Formula  Symmetry  Method  Remark  Result
BaAu2In  R-3m  PET-OMat-S (machine-learned potential)  -  isotropic shear modulus μ (Hill approximation) 14.49 GPa; aggregate Young's modulus Y (VRH) 39.21 GPa; elastic stiffness coefficient c11 76.01 GPa; elastic stiffness coefficient c12 45.03 GPa; elastic stiffness coefficient c13 32.28 GPa; elastic stiffness coefficient c33 48.40 GPa
TiPd6In  P4/mmm  PET-OMat-S (machine-learned potential)  -  isotropic shear modulus μ (Hill approximation) 59.86 GPa; aggregate Young's modulus Y (VRH) 159.0 GPa; elastic stiffness coefficient c11 208.7 GPa; elastic stiffness coefficient c12 126.1 GPa; elastic stiffness coefficient c13 129.6 GPa; elastic stiffness coefficient c33 197.9 GPa
Ir2B3  P63/mmc  PET-OMAD-S (machine-learned potential)  -  isotropic shear modulus μ (Hill approximation) 65.18 GPa; aggregate Young's modulus Y (VRH) 181.9 GPa; elastic stiffness coefficient c11 292.1 GPa; elastic stiffness coefficient c12 253.7 GPa; elastic stiffness coefficient c13 248.8 GPa; elastic stiffness coefficient c33 705.8 GPa
In2SbTe  P4/mmm  PET-OMAD-S (machine-learned potential)  -  isotropic shear modulus μ (Hill approximation) 21.46 GPa; aggregate Young's modulus Y (VRH) 56.17 GPa; elastic stiffness coefficient c11 72.67 GPa; elastic stiffness coefficient c12 52.36 GPa; elastic stiffness coefficient c13 21.05 GPa; elastic stiffness coefficient c33 106.6 GPa
RbTaSI3Cl  P1  DFT-PBEsol  -  isotropic shear modulus μ (Hill approximation) 6.09 GPa; aggregate Young's modulus Y (VRH) 14.83 GPa; Γ-point frequency of the computational cell's topmost phonon branch 438.1 cm-1; isotropic Poisson ratio (VRH) 0.216; longitudinal wave velocity of the polycrystalline aggregate 1.879 km/s; isotropic aggregate VS 1.131 km/s
CsYCdBr6  P312  PET-OMAD-S+D3(BJ) (machine-learned potential)  doubtful: it relaxed to a cell whose proportions differ from the given one's by over 8%  isotropic shear modulus μ (Hill approximation) 4.94 GPa; aggregate Young's modulus Y (VRH) 13.34 GPa; elastic stiffness coefficient c11 33.07 GPa; elastic stiffness coefficient c12 19.10 GPa; elastic stiffness coefficient c13 11.03 GPa; elastic stiffness coefficient c33 11.84 GPa
CaPdO3  P6322  DFT-PBEsol  -  isotropic shear modulus μ (Hill approximation) 46.36 GPa; aggregate Young's modulus Y (VRH) 121.4 GPa; elastic stiffness coefficient c11 136.3 GPa; elastic stiffness coefficient c12 74.74 GPa; elastic stiffness coefficient c13 70.14 GPa
Ni2CuGa  I-4m2  PET-OMat-S (machine-learned potential)  -  isotropic shear modulus μ (Hill approximation) 51.82 GPa; aggregate Young's modulus Y (VRH) 140.3 GPa; elastic stiffness coefficient c11 206.0 GPa; elastic stiffness coefficient c12 127.5 GPa; elastic stiffness coefficient c13 146.1 GPa; elastic stiffness coefficient c33 187.5 GPa
Cu2SnSiP4  I-4  MACE-MPA-0 (machine-learned potential)  -  isotropic shear modulus μ (Hill approximation) 24.08 GPa; aggregate Young's modulus Y (VRH) 64.76 GPa; elastic stiffness coefficient c11 85.19 GPa; elastic stiffness coefficient c12 59.78 GPa; elastic stiffness coefficient c13 58.87 GPa; elastic stiffness coefficient c33 102.5 GPa
MgIrCu2  P4/mmm  PET-OMat-S (machine-learned potential)  -  isotropic shear modulus μ (Hill approximation) 58.53 GPa; aggregate Young's modulus Y (VRH) 154.2 GPa; elastic stiffness coefficient c11 177.7 GPa; elastic stiffness coefficient c12 118.5 GPa; elastic stiffness coefficient c13 123.1 GPa; elastic stiffness coefficient c33 179.7 GPa
SrV2PdSe8  P-3  DFT-PBEsol  -  isotropic shear modulus μ (Hill approximation) 14.43 GPa; aggregate Young's modulus Y (VRH) 38.86 GPa; elastic stiffness coefficient c11 59.09 GPa; elastic stiffness coefficient c12 33.78 GPa; elastic stiffness coefficient c13 33.57 GPa
Ca2LiO2Br  R-3m  SevenNet-0 (machine-learned potential)  -  isotropic shear modulus μ (Hill approximation) 19.39 GPa; aggregate Young's modulus Y (VRH) 52.52 GPa; elastic stiffness coefficient c11 103.0 GPa; elastic stiffness coefficient c12 43.64 GPa; elastic stiffness coefficient c13 32.93 GPa; elastic stiffness coefficient c33 116.7 GPa
ordered In0.8Al0.2P  R3m  PET-OMAD-S (machine-learned potential)  -  isotropic shear modulus μ (Hill approximation) 32.55 GPa; aggregate Young's modulus Y (VRH) 84.31 GPa; elastic stiffness coefficient c11 118.1 GPa; elastic stiffness coefficient c12 46.38 GPa; elastic stiffness coefficient c13 39.92 GPa; elastic stiffness coefficient c33 128.4 GPa
Ca2AgInSe4  I-42m  DFT-PBEsol  -  isotropic shear modulus μ (Hill approximation) 4.46 GPa; aggregate Young's modulus Y (VRH) 12.91 GPa; elastic stiffness coefficient c11 45.07 GPa; elastic stiffness coefficient c12 41.45 GPa; elastic stiffness coefficient c13 38.55 GPa
YSeCl  F-43m  DFT-PBEsol  -  isotropic shear modulus μ (Hill approximation) 18.66 GPa; aggregate Young's modulus Y (VRH) 51.18 GPa; elastic stiffness coefficient c11 141.2 GPa; elastic stiffness coefficient c12 28.76 GPa; elastic stiffness coefficient c44 6.93 GPa
FePt2Pd  P4/mmm  PET-OMat-S (machine-learned potential)  not the ground state  isotropic shear modulus μ (Hill approximation) 66.73 GPa; aggregate Young's modulus Y (VRH) 176.0 GPa; elastic stiffness coefficient c11 292.3 GPa; elastic stiffness coefficient c12 70.78 GPa; elastic stiffness coefficient c13 126.4 GPa; elastic stiffness coefficient c33 223.0 GPa